Calculated properties

Mg<sub>4</sub>WTe<sub>3</sub>O<sub>16</sub> (space group C2, monoclinic), -2% biaxial strain in the (001) plane
functional: PBEsol
calculated energy gap: 2.21 eV

PdS2F6 (space group P-1)
functional: N12
calculated energy gap: 1.79 eV